Calculated properties

Compound, Case, Method, Remark, Enthalpy of reaction at 298 K [eV]
reaction Ir(hfac)(CO)2(g) + 5/3 O3(g) → Ir(s) + 5/2 CF2O(g) + 2 CO2(g) + 5/2 CO(g) + HF(g), hfac: hexafluoroacetylacetonate, ωB97M-V with measured sublimation enthalpies, this method missed its lab check, -13.05